With phonons at Γ and the response to a field (r2SCAN+rVV10), we obtain for CuTeSeBr (space group P2_1/c) (temperature: 600, bands: hse06, carriers: holes, doping: 19) an AMSET input static dielectric constant ε_0 of 11.9 and an effective polar optical phonon energy ħω_po of 14 meV.

With phonons at Γ and the response to a field (r2SCAN), we obtain for beta-FeP4 (space group C2/c) an AMSET input static dielectric constant ε_0 of 19.5 and an effective polar optical phonon energy ħω_po of 47 meV.

With phonons at Γ and the response to a field (r2SCAN), we obtain for NaSr2Zr2TaN6 (space group C2/m) (temperature: 300, bands: hse06, carriers: electrons, doping: 19) an AMSET input static dielectric constant ε_0 of 305.0 and an effective polar optical phonon energy ħω_po of 60 meV.

Calculations on SiAsTe (space group Pnna) (temperature: 600, bands: hse06, carriers: electrons, doping: 19) with phonons at Γ and the response to a field (r2SCAN+rVV10) yield an AMSET input static dielectric constant ε_0 of 10.7 and an effective polar optical phonon energy ħω_po of 15 meV.

Calculations on PbCu2O2 (space group C2/c) (temperature: 600, bands: hse06, carriers: electrons, doping: 19) with phonons at Γ and the response to a field (r2SCAN+U) yield an AMSET input static dielectric constant ε_0 of 13.9 and an effective polar optical phonon energy ħω_po of 28 meV.

Calculations on Mg3AsP (space group P3m1) (temperature: 900, bands: hse06, carriers: electrons, doping: 19) with phonons at Γ and the response to a field (r2SCAN+rVV10) yield an AMSET input static dielectric constant ε_0 of 20.4 and an effective polar optical phonon energy ħω_po of 36 meV.

Calculations on ordered Sn0.4Ge0.6Te (space group R3m) (temperature: 600, bands: hse06, carriers: electrons, doping: 19) with phonons at Γ and the response to a field (r2SCAN+rVV10) yield an AMSET input static dielectric constant ε_0 of 167.2 and an effective polar optical phonon energy ħω_po of 17 meV.

With phonons at Γ and the response to a field (r2SCAN+rVV10), we obtain for magnesium telluride (space group P6_3/mmc) (temperature: 900, bands: hse06, carriers: electrons, doping: 19) an AMSET input static dielectric constant ε_0 of 19.7 and an effective polar optical phonon energy ħω_po of 31 meV.

With phonons at Γ and the response to a field (r2SCAN), we obtain for ordered Hg0.5Zn0.5Te (space group R3m) (temperature: 600, bands: hse06, carriers: holes, doping: 19) an AMSET input static dielectric constant ε_0 of 16.3 and an effective polar optical phonon energy ħω_po of 14 meV.

Calculations on YInN2 (space group R-3m) (temperature: 600, bands: hse06, carriers: holes, doping: 19) with phonons at Γ and the response to a field (r2SCAN) yield an AMSET input static dielectric constant ε_0 of 35.3 and an effective polar optical phonon energy ħω_po of 72 meV.

With phonons at Γ and the response to a field (r2SCAN+rVV10), we obtain for α-zirconium nitride iodide (space group Pmmn) (temperature: 300, bands: hse06, carriers: electrons, doping: 18) an AMSET input static dielectric constant ε_0 of 15.6 and an effective polar optical phonon energy ħω_po of 56 meV.

Calculations on CuAs2 (space group Pca2_1) (temperature: 600, bands: hse06, carriers: electrons, doping: 19) with phonons at Γ and the response to a field (r2SCAN) yield an AMSET input static dielectric constant ε_0 of 19.2 and an effective polar optical phonon energy ħω_po of 18 meV.

With phonons at Γ and the response to a field (r2SCAN+rVV10), we obtain for ordered GeSiBr0.5Cl0.5 (space group P-3m1) (temperature: 300, bands: hse06, carriers: electrons, doping: 19) an AMSET input static dielectric constant ε_0 of 8.4 and an effective polar optical phonon energy ħω_po of 11 meV.

With phonons at Γ and the response to a field (r2SCAN+U+rVV10), we obtain for BaNiO2 (space group Cmcm) (temperature: 600, bands: hse06, carriers: holes, doping: 19) an AMSET input static dielectric constant ε_0 of 22.7 and an effective polar optical phonon energy ħω_po of 30 meV.

With phonons at Γ and the response to a field (r2SCAN+rVV10), we obtain for LaAgSe2 (space group P-42_1m) an AMSET input static dielectric constant ε_0 of 15.7 and an effective polar optical phonon energy ħω_po of 24 meV.

With phonons at Γ and the response to a field (r2SCAN), we obtain for Mg2CdO3 (space group P-3m1) an AMSET input static dielectric constant ε_0 of 12.9 and an effective polar optical phonon energy ħω_po of 73 meV.